* anosovite-type Ta₃N₅, potassium interstitial (Kᵢ): HSE06 r_min(K–N), charge state q = +1 2.51 angstrom
* ordered Ga₀.₁₂₅Al₀.₈₇₅N (space group Cm), potassium incorporated on the gallium sublattice (KGa), atomically ordered alloy: DD-RSH-CAM r_min(K–N), charge state q = -1 2.27 angstrom, potassium displacement from the lattice site in the -1 charge state 0.18 angstrom, r_min(K–N), charge state q = -2 2.35 angstrom, potassium displacement from the lattice site in the -2 charge state 0.12 angstrom